DFT results

| compound | symmetry | case | theory | remark | result |
|---|---|---|---|---|---|
| Si(111) with one H on each top Si atom | - | etch step (*Si)SiF3 + HF(g) → *SiH + SiF4(g) (HF breaking the last Si-Si back bond; once the site has reacted with 2 HF), 1.15 nm² cell | r²SCAN+rVV10 | this method missed its lab check on barriers | activation barrier (from the adsorbed state) 1.53 eV; transition-state energy (relative to the separated reactants) 1.28 eV; reverse barrier (from the adsorbed products) 3.30 eV |
| brookite TiO<sub>2</sub> alloyed with Hf on the Ti sublattice (6 Hf per 8 formula units) | - | one quasi-random cell, stress-free, space group Pc | r²SCAN+rVV10 | not checked against measurements; the brookite cell's phonons weren't tested | shortest lattice constant 5.410 Å; middle lattice constant 5.660 Å; longest lattice constant 9.681 Å; volume per formula unit 37.05 Å³; largest displacement from an ideal site 0.13 Å |
| [Mn(NH<sub>3</sub>)<sub>3</sub>(H<sub>2</sub>O)<sub>3</sub>]²⁺ complex in water | - | octahedral, sextet | ωB97M-V/SMD//B3LYP-D4 with no outer waters | - | Wiberg bond order from Mn to ammonia 0.20; Wiberg bond order from Mn to water 0.13 |
| gas-phase dissociative ionization e⁻ + Ta(OMe)4 → Ta(OMe)3⁺ + OCH3 + 2 e⁻ | - | - | ωB97M-V//ωB97X-D3(BJ) | not checked against measurements | thermochemical threshold energy at 0 K 9.52 eV |
| a Si dangling bond (backed by three O) near the interface of SiO2 on Si(001) (model 2) | - | 2.6 Å into the amorphous SiO2 from interface 1, total charge +1, reaction: Si-H + H on an anion → bare Si + H2 | r²SCAN + harmonic transition-state theory | one path at one site in one model; only H's modes are counted; no tunnelling; the same calculation in HSE06 missed its lab check | kinetic isotope effect on the reverse rate, hydrogen over deuterium (at 125 °C) 1.9; kinetic isotope effect on the reverse rate, hydrogen over deuterium (at 400 °C) 1.8 |
| 4H-SiC | #186 | interstitial H atom, 4H polytype, charge -1, atom: C with 4 Si at 1.86 to 1.90 Å, 2.2 Å from the defect | r²SCAN | - | Bader charge of C (ground state) -2.73 e; change in the Bader charge of C (from the perfect crystal) 0.00 e |
| fourth transition state in the aqueous cleavage of the Si-H bond of Si(SiH3)(NH2)(OH)-H (a cluster model of silicon with nitrogen) by F⁻ | - | 3 further explicit waters, etchant at 1 mol/L, associative path; at this point: Si-H breaks | B3LYP-D4/C-PCM | - | Si-H distance (bond to the leaving group) 2.239 Å; magnitude of the imaginary frequency 345 cm-1 |
| polar orthorhombic (Pca21) HfO2 with uncompensated vacancies on 1.56% of the O sites | - | (111) film at +2% biaxial strain, Hf32O63 cell, uniform polarization reversal with oxygen crossing the cation planes, through Pbcm | r²SCAN+rVV10 | - | mean travel of the anions relative to the cations 0.741 Å; effective charge of an anion over its travel -2.05 e |
| clean monoclinic ZrO<sub>2</sub>(-111) slab | - | C atom (bonded to H, N and C; one of 2 alike) of intact adsorbed pyridine, coverage 0.75 per nm² | r²SCAN ΔSCF on r²SCAN+rVV10 geometries | its lab check passed, but had no case like this | core-level C 1s binding energy (from the vacuum level of the adsorbate-free surface, calibrated to one measured line) 291.33 eV |
| theta-Al<sub>2</sub>O<sub>3</sub> | - | vacancy-vacancy pair (V<sub>O</sub>–V<sub>Al</sub>), charge 0, spin 1/2, on the Al site with 4 O at a mean 1.77 Å and the O site with 3 Al at a mean 1.83 Å, about Cs symmetry, nucleus: Al with 4 O at 1.73 to 1.80 Å, 3.21 Å from the atom with the most spin | DD-PBE0 on HSE06 geometries | the sign means little, as η is near 1 | quadrupole coupling eQVzz/h of ²⁷Al -5.32 MHz |
| slab model of the tetragonal Hf<sub>0.5</sub>Zr<sub>0.5</sub>O<sub>2</sub> (001) surface (P42/nmc, free-standing, 6 cation layers) | - | indexed on a 3.6 × 3.6 × 5.2 Å cell, Hf and Zr in alternate planes, 2×1 cell, bare | one-shot HSE06 on r²SCAN+rVV10 orbitals and geometries | this method missed its lab check; it may have no barrier to the lower form; only metastable; the k-mesh can miss a band edge | ionisation energy (from the bulk band edge, mean of both faces) 8.93 eV |
| Mo<sub>5</sub>Si<sub>3</sub>(110)-Si surface carrying an atomic C adlayer | - | 1.01 nm² cell | rev-vdW-DF2 | not checked against measurements; the surface itself rearranges; lies above a mixture of thinner and denser layers in rev-vdW-DF2 | mean formation energy per adsorbate (6.0 per nm², against CH4(g) and H2(g)) 2.30 eV |
| anatase TiO2 with 2 Al for Ti and 1 O vacancy in 8 formula units | - | lowest arrangement found, (001) film at 0% biaxial strain, space group P-1, the ideal anatase cell's axes a ≤ b, single domain at 0 K and fixed strain | r²SCAN+rVV10 with PBEsol's Born charges and ε∞ | this method missed its lab check; the anatase cell is partly reconstructed | permittivity between fields of ±1 MV/cm (normal to the film) 18.2; polarization induced by 1 MV/cm (normal to the film) 1.52 μC/cm²; energy density stored at 1 MV/cm (normal to the film) 0.76 J/cm³ |
| gas-phase ion-pair formation e⁻ + TiCl3(OMe) → TiCl3⁻ + OCH3⁺ (rearranged) + e⁻ | - | - | ωB97M-V//ωB97X-D3(BJ) | not checked against measurements; unsure, as CCSD(T) disagrees | thermochemical threshold energy at 0 K 8.81 eV |
| amorphous indium-zinc oxide (1:1 In:Zn) | - | O atom (bonded to 2 In and 1 Zn; 3.86 Å from the defect) at interstitial H (charge -1; as H on metal; nearest metals In at 1.8 Å, Zn at 1.9 Å, In at 2.5 Å, In at 2.8 Å and Zn at 2.8 Å) | LAK on r²SCAN geometries | such values missed their lab check; a learned potential made the glass; usually not the lowest form at this charge | quadrupole coupling C_Q of ¹⁷O 3.37 MHz |
| loss of one N atom from adsorbed HCN to the surface, forming CH* and N*, on Si-terminated TaSi<sub>2</sub>(10-12) | - | - | rev-vdW-DF2 | not checked against measurements; the surface itself rearranges | reaction energy (each species adsorbed separately) -0.96 eV |
| gaseous AsFCl2 | - | name: dichlorofluoroarsine | r²SCAN-D4//ωB97X-D3(BJ) | this method's mean absolute error is over its lab check's limit | vertical ionization energy 10.98 eV |
| a 4-layer stack of WS2 in AbA CaC AbA BaB stacking | - | sites lettered from the bottom, anions in capitals | HSE06-D3(BJ) on r²SCAN+rVV10 geometries | not checked against measurements | electrostatic potential step (vacuum above minus below) -1.0 mV; out-of-plane 2D polarization (positive upward) -0.009 pC/m |
| the reaction SiClOCH(CH2N(CH3)2)(CH3)* → dmap* + SiCl* on Ni/Si-terminated NiSi(111) | - | dmap: 1-dimethylamino-2-propoxide | optB88-vdW//rev-vdW-DF2 | the same calculation in rev-vdW-DF2 missed its lab check; the saddle has no imaginary mode on a rigid slab; the barrier may be too low, as DFT didn't follow the whole path | activation barrier from the adsorbed reactant 0.33 eV |
| Sc-doped polar orthorhombic ZrO<sub>2</sub> (Pca2₁) with Sc on 6.25% of cation sites and charge-compensating vacancies on 1.56% of O sites | - | (001) film at +3% biaxial strain, one quasi-random Zr30Sc2O63 cell, single domain, axis 1 the long one and 3 along the polarization as counted from fluorite | LDA | not checked against measurements | piezoelectric constant e33 -2.41 C/m²; piezoelectric constant e31 -2.71 C/m²; piezoelectric constant e32 -2.02 C/m²; piezoelectric constant e15 -0.55 C/m²; piezoelectric constant e24 0.50 C/m² |
| gas-phase dissociation Hf(NMe2)(OEt)⁺ → Hf(NMe2) + OEt⁺ (rearranged) | - | - | ωB97M-V//ωB97X-D3(BJ) | not checked against measurements | dissociation energy at 0 K 5.38 eV |
| dried a-SiO<sub>2</sub> slab with a free OH coverage of 1.4 nm⁻² and strained Si exposed at the surface | - | C atom (in C6H16NSi; bonded to H, N and 2 C; one of 2 alike) of reacted SiH3(NiPr2) (split into C6H16NSi (on O) and H (on Si)), coverage 0.69 per nm² | r²SCAN ΔSCF on r²SCAN+rVV10 geometries | not checked against measurements; one small patch, and a learned potential made the glass; the surface is metastable, as it has a lower form; other products may be lower | core-level C 1s binding-energy shift (relative to C bonded to H, N and 2 C in gaseous SiH3(NiPr2)) -0.12 eV; initial-state part of the C 1s shift (relative to C bonded to H, N and 2 C in gaseous SiH3(NiPr2)) 0.46 eV; final-state (screening) part of the C 1s shift (relative to C bonded to H, N and 2 C in gaseous SiH3(NiPr2)) -0.58 eV |
| amorphous InGaZnO<sub>4</sub> surface with OH at an areal density of 6.9 nm⁻² | - | Cl atom (in Cl4Ta; bonded to Ta; accepting an H bond from O; one of 2 alike) of reacted TaCl5 (split into Cl4Ta (on In and O) and Cl (on Ga)), coverage 0.86 per nm² | PBEsol ΔSCF on r²SCAN+rVV10 geometries | its lab check passed, but had no case like this; one small patch, and a learned potential made the glass; the surface is metastable, as it has a lower form; other products may be lower | core-level Cl 2p3/2 binding energy (from the vacuum level of the adsorbate-free surface, calibrated to one measured line) 203.49 eV |
| amorphous indium-zinc oxide (1:5 In:Zn) | - | Zn atom (bonded to 4 O; 3.63 Å from the defect) at interstitial H (charge -1; as a hydroxyl; nearest metals Zn at 2.3 Å, Zn at 2.3 Å, Zn at 2.6 Å, Zn at 2.7 Å and Zn at 2.9 Å) | r²SCAN | not checked against measurements; a learned potential made the glass; it may ionize in a larger cell; metals trap two of the electrons, and in HSE06 such forms are almost never as stable as charge +1; without the cell's charged background, about 0.2 eV higher per unit of positive charge; with the core hole its sign may differ | initial-state Zn 1s binding-energy shift (relative to its element's mean in the defect-free film) -0.17 eV; initial-state Zn 1s binding-energy shift (relative to the same atom without the defect) -0.02 eV |
| gaseous InHBr2 | - | - | PBE0-D3(BJ) | - | In-H distance (centre to ligand) 1.700 Å; In-Br distance (centre to ligand) 2.452 Å; intrinsic atomic orbital charge on the central In 0.77 e; Bader charge on the central In 1.31 e |
| fluorinated m-HfO<sub>2</sub>(-111) with 18.3 F/nm² | - | ligand transfer F* + Zn(C2H5)2 → C2H5* + ZnF(C2H5), which hands C2H5 to a top Hf atom (originally bonded to 5 F and 3 O), 1.31 nm² cell | rev-vdW-DF2//r²SCAN+rVV10 | r2SCAN+rVV10 missed its lab check on barriers; a higher saddle may lie on the way; the starting site has a lower form; the surface is metastable, as it has a lower form | activation barrier (from the adsorbed state) 0.23 eV; transition-state energy (relative to the separated reactants) -0.19 eV; reverse barrier (from the adsorbed products) 0.06 eV; overall barrier (largest rise from any state to a later one, desorption included) 1.47 eV |
| wurtzite AlN with a nitrogen vacancy at a 180° domain wall on the (10-10) plane | - | the zigzag inversion boundary IDB*, charge +1, one defect per 185 Å² of wall | r²SCAN+rVV10 | not checked against measurements; uncorrected for its images' field, which can attract the wall | binding energy to the wall (positive if they attract) 0.229 eV; size of its energy difference between the two domains 0.000 eV |
| wurtzite-phase ZnO | - | (0001) film at -1% biaxial strain | GGA-PBEsol | not checked against measurements | lattice constant a 3.197 Å; lattice constant c 5.266 Å |
| GaN | #186 | ordered substitutional alloy with In occupying 1/2 of the Ga sites, wurtzite structure, neutral GaInN2 cell of symmetry P3m1, In fills whole (0001) planes | GGA-PBEsol | - | mean lattice constant a (of the host's cell) 3.354 Å; mean lattice constant c (of the host's cell) 5.501 Å |
| the reaction COOH* → CO2* + H* on Si-terminated hexagonal MoSi2(10-11) | - | - | harmonic transition-state theory on rev-vdW-DF2 | this method missed its lab check on barriers | log10 of the backward rate constant in s⁻¹ (300 °C, per site at unit coverages) 3.4 |
| cubic RuAl | #221 | decohesion between adjacent (310) planes, cut between atomic planes 0.94 Å apart, with Ru and Al outermost on both sides | r²SCAN | not checked against measurements; r2SCAN probably overstates the clean faces' magnetism | relaxed work of separation (both faces together, in the 1×1 cell) 5.31 J/m²; rigid work of separation (both faces together, unrelaxed) 5.88 J/m²; peak traction (in rigid separation) 35.8 GPa; opening at the peak traction 0.6 Å; rigid work of separation per broken bond 0.52 eV |
| Si-terminated C49-TiSi<sub>2</sub>(021) slab (cell edges a < c < b) with adsorbed HCHO | - | - | rev-vdW-DF2 | this method missed its lab check on binding energies; the surface itself rearranges | harmonic free energy of adsorption at 10 Pa (200 °C) -0.56 eV; harmonic free energy of adsorption at 10 Pa (300 °C) -0.29 eV; harmonic free energy of adsorption at 10 Pa (400 °C) -0.03 eV |